DFT results

WNb2CrN4 (P-3m1)
functional: r²SCAN
remark: not the ground state
density of states within about 0.2 eV of the Fermi level: 0.188 states/eV per atom
spin polarisation near the Fermi level: 9.55 %
largest spin moment on one atom: 2.635 μB